DFT results

phosphosilicate glass with one P to eight Si (modelled as Si32P4O74), reaction Si-O + H2S → Si-SH + H-O of one molecule with one Si-O bond, at one 1.61 Å bond picked as typical, with the attacked Si bonded to 4 O, and the leaving O to 2 Si at an angle of 158° to the bond by transition-state theory on r²SCAN+rVV10 (remark: not checked against measurements; the glass is a bond-switching model; no tunnelling or back reaction) → log10 of the prefactor in s⁻¹ (including the zero-point term, 900 °C) 11.7